Calculated properties

crystal & symmetry & system & functional & remark & E$_{vac}$ − E$_{CBM}$ [eV] & observed \\
\hline
Al$_{2}$SeS & - & two-dimensional structure & HSE03 & - & 3.87 & - \\
cadmium zinc oxide (CdZnO$_{2}$) & Cm & (010) surface plane, d$_{slab}$ = 6.8 Å & HSE06 hybrid DFT & - & 4.51 & - \\
Mg2CdO3 & Immm & (010) surface, 4.5 Å film & DFT (PBE) & - & 3.41 & - \\
aluminum antimonide (AlSb) & - & (110) surface plane, d$_{slab}$ = 10.9 Å & HSE06 hybrid DFT & - & 4.13 & electron affinity = 3.6 eV (single crystal, (110) face, 300 K) \\
PtSnSe$_{3}$S & - & two-dimensional structure & DFT (PBEsol) & - & 4.73 & - \\
(110)-oriented GeSi$_{3}$ surface & Cmcm & 19.0 Å film with H-terminated surfaces & DFT (PBE) & - & 3.86 & - \\
GaInSSe & P$\bar{3}$m1 & two-dimensional structure, 1-layer & PBE+D3(BJ) & - & 4.50 & - \\
Janus SnSSe & P3m1 & two-dimensional structure, 1-layer & PBE+D3 & doubtful & 5.35 & - \\
indium aluminum antimonide (InAl$_{2}$Sb$_{3}$) & P3m1 & (11$\bar{2}$0) surface plane, d$_{slab}$ = 9.0 Å & HSE06@PBE & - & 3.72 & - \\
silver copper chloride (AgCuCl$_{2}$) & P3m1 & (11$\bar{2}$0) surface plane, d$_{slab}$ = 7.9 Å & DFT (PBE) & - & 4.08 & - \\
Ge$_{2}$SSe & Pmc2$_{1}$ & two-dimensional structure, 1-layer & DFT-LDA & - & 3.65 & - \\
As$_{2}$S$_{3}$ & P2$_{1}$/c & two-dimensional structure, 2-layer slab & PBEsol+D3(BJ) & - & 4.06 & - \\
(010)-oriented M'-type TaYO$_{4}$ surface & - & d$_{slab}$ = 5.5 Å & DFT (PBE) & - & 2.96 & - \\
(100)-oriented Al$_{5}$P$_{2}$As$_{3}$ surface & I$\bar{4}$m2 & d$_{slab}$ = 5.9 Å & r2SCAN meta-GGA & - & 5.03 & - \\
In2AlSb3 & P3m1 & (11-20) surface, 4.5 Å film & DFT (PBEsol) & - & 3.77 & - \\
indium gallium aluminum arsenide (InGaAlAs$_{3}$) & Imm2 & (100) surface plane, d$_{slab}$ = 4.1 Å & DFT (PBE) & - & 3.48 & - \\
Cs2PtI6 & Fm-3m & (111) surface, 19.5 Å film & HSE06@PBE & - & 4.57 & - \\
CdP$_{2}$SnS$_{6}$ & R$\bar{3}$ & two-dimensional structure, 3-layer slab & DFT-LDA & doubtful & 4.27 & - \\
Hf$_{2}$N$_{2}$ClBr & R3m & two-dimensional structure, 3-layer slab & DFT-LDA & doubtful & 4.20 & - \\
hafnium zirconium platinum sulfide (HfZrPtS$_{6}$) & - & neutral $\mathrm{S_{Pt}}$ in a sheet, 36 atoms/cell & HSE06@PBE & doubtful & 4.69 & - \\
CdI2-type MgBr$_{2}$ & - & two-dimensional structure, 2-layer slab & HSE06@PBE & - & 2.25 & - \\
hafnium zirconium carbide (HfZrC$_{2}$) & R$\bar{3}$m & (10$\bar{1}$0) surface plane, d$_{slab}$ = 3.8 Å & DFT (PBEsol) & - & 3.25 & - \\
(100)-oriented Ca$_{2}$Sr$_{2}$SiGe surface & Pmn2$_{1}$ & d$_{slab}$ = 9.8 Å & DFT (PBEsol) & - & 2.67 & - \\
1T-HfS2 & P-3m1 & sheet, 1 layer & rev-vdW-DF2 & - & 5.31 & - \\